Calculated properties

formula, symmetry, case, functional, result
LiSbO₂, P4mm, "2D slab, number of layers: 1", LDA, electron effective mass 0.34 electron masses
ordered Al₀.₅Ga₀.₅F₃, P4/mmm, "neutral missing Al atom, 32-atom simulation cell, with respect to the elemental phases", PBEsol, formation energy 17.48 eV